Computed values

- amorphous InGaZnO4 (cooled at 3 K/ps), O vacancy (charge +1; the missing O was bonded to 1 In, 1 Ga and 2 Zn; nearest metals Ga at 1.8 Å, Zn at 2.1 Å, Zn at 2.5 Å, In at 2.6 Å and Ga at 3.5 Å): HSE06 (remark: not checked against measurements; a learned potential made the glass; it may ionize in a larger cell) energy above the average of the two neighbouring charge states (positive values indicate a form that is never stable) 0.53 eV